Simulation summary

Q: What does PET-OMat-S (machine-learned potential) give for YLu3As2SbBi (Pm)?
A: The transverse acoustic velocity vT in polycrystalline form is 2.131 km/s and the Debye temperature from elastic constants is 236.6 K.

Q: What does SevenNet-0 (machine-learned potential) give for rhombohedral ordered CoSe1.75S0.25 (R3)?
A: The transverse acoustic velocity vT in polycrystalline form is 2.477 km/s and the Debye temperature from elastic constants is 325.7 K.

Q: What does DFT (PBEsol) give for monoclinic O5 Pb2 Te1 (C2/m)?
A: The transverse acoustic velocity vT in polycrystalline form is 1.337 km/s and the Debye temperature from elastic constants is 172.8 K.

Task: estimate the PET-OMat-S (machine-learned potential) result for orthorhombic As2 Ba2 Bi1 Pd4 Sb1 (Cmcm).
Answer: transverse acoustic velocity vT in polycrystalline form 1.938 km/s and Debye temperature from elastic constants 223.2 K

Q: What does PET-MAD-S 1.6+D3(BJ) (machine-learned potential) give for monoclinic Be2 Se1 Te3 Zn2 (Pm)?
A: The transverse acoustic velocity vT in polycrystalline form is 2.475 km/s and the Debye temperature from elastic constants is 285.2 K.

Q: What does PET-MAD-S 1.6 (machine-learned potential) give for orthorhombic C1 S1 Sc4 Se2 (Cmmm)?
A: The transverse acoustic velocity vT in polycrystalline form is 3.767 km/s and the Debye temperature from elastic constants is 473.5 K.

Q: What does Stillinger-Weber (force field) give for triclinic Cd4 S4 Se1 Zn1 (P1)?
A: The transverse acoustic velocity vT in polycrystalline form is 2.803 km/s and the Debye temperature from elastic constants is 319.5 K.

Task: estimate the DFT (PBEsol) result for orthorhombic Ba3 Ca1 N2 Sb2 Sr2 (Fmmm).
Answer: transverse acoustic velocity vT in polycrystalline form 2.598 km/s and Debye temperature from elastic constants 278.6 K

Task: estimate the MACE-MPA-0 (machine-learned potential) result for CuNi5Sb2 (I4/mmm).
Answer: transverse acoustic velocity vT in polycrystalline form 2.474 km/s and Debye temperature from elastic constants 349.7 K

Q: What does DFT (PBEsol) give for orthorhombic Al2 In3 N2 P3 (Imm2)?
A: The transverse acoustic velocity vT in polycrystalline form is 3.072 km/s and the Debye temperature from elastic constants is 384.3 K.

Q: What does EAM (force field) give for orthorhombic Co21 Ni1 Pt2 (Immm)?
A: The transverse acoustic velocity vT in polycrystalline form is 2.379 km/s and the Debye temperature from elastic constants is 354.5 K.

Q: What does MACE-MPA-0 (machine-learned potential) give for tetragonal Ir8 Mn1 Re1 (P4/m)?
A: The transverse acoustic velocity vT in polycrystalline form is 3.156 km/s and the Debye temperature from elastic constants is 429.4 K.

Task: estimate the DFT (PBEsol) result for orthorhombic Co2 La1 Y1 (Amm2).
Answer: transverse acoustic velocity vT in polycrystalline form 1.680 km/s and Debye temperature from elastic constants 206.7 K

Q: What does DFT (r2SCAN) give for monoclinic ordered Hf0.25Zr1.75O (Cm)?
A: The transverse acoustic velocity vT in polycrystalline form is 3.689 km/s and the Debye temperature from elastic constants is 485.4 K.

Task: estimate the MACE-MPA-0 (machine-learned potential) result for trigonal Cr1 Nb1 Os12 W2 (P3m1).
Answer: transverse acoustic velocity vT in polycrystalline form 3.175 km/s and Debye temperature from elastic constants 429.8 K

Task: estimate the PET-OMAD-S (machine-learned potential) result for tetragonal Al1 Ga1 In4 Zr6 (I4/mmm).
Answer: transverse acoustic velocity vT in polycrystalline form 2.574 km/s and Debye temperature from elastic constants 313.6 K